Simulation summary

Within PET-OMat-S (machine-learned potential), Ba2Mg4GaSn3 in P-4m2 (uniaxial strain ∥ [001]: +1.5%) is found to have an E_strained − E_unstrained of 0.926 meV/atom and a σ (uniaxial, tension positive) of 0.712 GPa.
Within MACE-MPA-0 (machine-learned potential), high cristobalite (SiO2) (uniaxial [111] strain of +4.5%, laterally clamped) is found to have an E_strained − E_unstrained of 27.20 meV/atom and a σ (uniaxial, tension positive) of 10.95 GPa.
InGa2Al3As6 in P3m1 (uniaxial [11-20] strain of +1.6%, laterally clamped) was studied in MACE-MPA-0+D3(BJ) (machine-learned potential), where its E_strained − E_unstrained equals 2.236 meV/atom and its σ (uniaxial, tension positive) equals 1.854 GPa.
Within DFT (PBEsol), defect chalcopyrite CdAl2Se4 (+1.6% (001) biaxial strain, out-of-plane dimension fixed) is found to have an E_strained − E_unstrained of 2.772 meV/atom and a mean in-plane stress σ_∥ (positive = tensile) of 1.158 GPa.
Within MACE-MPA-0 (machine-learned potential), CrMoRu6 in P-6m2 (uniaxial [11-20] strain of +3%, laterally clamped) is found to have an E_strained − E_unstrained of 18.62 meV/atom and a σ (uniaxial, tension positive) of 13.58 GPa.
BaMg2Au2 in I4/mmm (+0.75% uniaxial strain along [001]) was studied in PET-OMAD-S (machine-learned potential), where its E_strained − E_unstrained equals 0.187 meV/atom and its σ (uniaxial, tension positive) equals 0.345 GPa.
C4H6N6O3 in C2/c ((001) biaxial strain, ε = +1.2%) was studied in rVV10, where its E_strained − E_unstrained equals 0.351 meV/atom and its mean in-plane stress σ_∥ (positive = tensile) equals 0.508 GPa.
K4CdCl6 in R-3c (-3% biaxial strain in the (0001) plane) was studied in DFT (PBEsol), where its E_strained − E_unstrained equals 6.749 meV/atom and its mean in-plane stress σ_∥ (positive = tensile) equals -1.245 GPa.
GaAl5As6 in Pmm2 ((001) biaxial strain, ε = +2.4%) was studied in DFT-LDA, where its E_strained − E_unstrained equals 8.604 meV/atom and its mean in-plane stress σ_∥ (positive = tensile) equals 2.513 GPa.
Ge4SeTe3 in Cm (+3.6% shear, axes [010] and [001]) was studied in DFT (r2SCAN), where its E_strained − E_unstrained equals 5.004 meV/atom and its shear stress τ equals 1.645 GPa.
Tl2VSCl5 in I4mm (+3% biaxial strain in the (001) plane, other dimensions held) was studied in DFT (PBEsol), where its E_strained − E_unstrained equals 5.274 meV/atom and its mean in-plane stress σ_∥ (positive = tensile) equals 1.209 GPa.
Within DFT (r2SCAN), PbHg3SSe3 in P3m1 (-3% biaxial strain in the (0001) plane) is found to have an E_strained − E_unstrained of 12.91 meV/atom and a mean in-plane stress σ_∥ (positive = tensile) of -2.238 GPa.
Within DFT (r2SCAN), Zr3TiSe8 in Cmmm (uniaxial strain ∥ [010]: +3%) is found to have an E_strained − E_unstrained of 8.683 meV/atom and a σ (uniaxial, tension positive) of 3.560 GPa.
Zn2HgTe3 in P1 (uniaxial strain ∥ [001]: +2.4%) was studied in SevenNet-l3i5+D3(BJ) (machine-learned potential), where its E_strained − E_unstrained equals 1.935 meV/atom and its σ (uniaxial, tension positive) equals 0.960 GPa.
Within MACE-MPA-0 (machine-learned potential), Ti2Cr in I4/mmm (+3% (001) biaxial strain, out-of-plane dimension fixed) is found to have an E_strained − E_unstrained of 17.42 meV/atom and a mean in-plane stress σ_∥ (positive = tensile) of 5.732 GPa.
Within DFT (r2SCAN), Co6SiGe3 in Cm (uniaxial strain ∥ [001]: -1.2%) is found to have an E_strained − E_unstrained of 1.466 meV/atom and a σ (uniaxial, tension positive) of -3.153 GPa.
V4CrMn in P4/mmm ((100) biaxial strain, ε = -1.2%) was studied in DFT (r2SCAN) (remark: doubtful), where its E_strained − E_unstrained equals 4.694 meV/atom.
ZrMo2O8 in P-3m1 (uniaxial strain ∥ [11-20]: +2%) was studied in rev-vdW-DF2 (remark: doubtful: a reported test of magnetic order or of stability may not show what is said of it), where its E_strained − E_unstrained equals 0.137 meV/atom.
Mg2Ir2Ga3 in C2/m (+2.4% (001) biaxial strain, out-of-plane dimension fixed) was studied in PET-OMat-S (machine-learned potential), where its E_strained − E_unstrained equals 11.22 meV/atom and its mean in-plane stress σ_∥ (positive = tensile) equals 4.035 GPa.
InAl4As4Sb in I-4m2 (+0.8% biaxial strain in the (001) plane) was studied in GFN1-xTB (tight binding), where its E_strained − E_unstrained equals 0.373 meV/atom and its mean in-plane stress σ_∥ (positive = tensile) equals 0.314 GPa.
Within r2SCAN+rVV10, MoPt2Se5Te in Cm (uniaxial [010] strain of +1.5%, laterally clamped) is found to have an E_strained − E_unstrained of 1.969 meV/atom and a σ (uniaxial, tension positive) of 1.896 GPa.
Within hybrid DFT (HSE06), NbCoCu4 in F-43m (+3% (001) biaxial strain, out-of-plane dimension fixed) is found to have an E_strained − E_unstrained of 26.18 meV/atom and a mean in-plane stress σ_∥ (positive = tensile) of 10.46 GPa.
BaSbH in P1 ((010) biaxial strain, ε = -3%) was studied in DFT (PBEsol) (remark: doubtful), where its E_strained − E_unstrained equals 8.803 meV/atom.
Within HISS, Sr5Ag in P4/mmm ((100) biaxial strain, ε = +2%) (remark: doubtful) is found to have an E_strained − E_unstrained of 3.872 meV/atom.